DFT results

formula  method  remark  decadic logarithm of the forward rate coefficient in s⁻¹ at 200 °C  decadic logarithm of the forward rate coefficient in s⁻¹ at 300 °C  decadic logarithm of the forward rate coefficient in s⁻¹ at 400 °C  log10 k$_b$ (s⁻¹ per site, unit coverages) at 300 °C
bond scission of adsorbed CHCHCCHCHC that gives CCHCHCCHC* and H* on ruthenium (10$\bar{1}$1)  harmonic transition-state theory on rev-vdW-DF2  this method missed its lab check on barriers  9.6  10.3  10.7  4.9